First-principles data

tetragonal Zr3AgZn2 (space group No. 123), (001) biaxial strain, ε = -1.6%; r2SCAN+rVV10; volume per atom: 19 Å3/atom
Sr2InSi (space group Amm2); PET-OMAD-S (machine-learned potential); volume per atom: 31 Å3/atom